Calculated properties

wurtzite beryllium oxide in P63mc, No. 186; vdW-DF2; bulk modulus: 204 GPa [expt.: bulk modulus 212 GPa (wurtzite, K' fixed at 4)]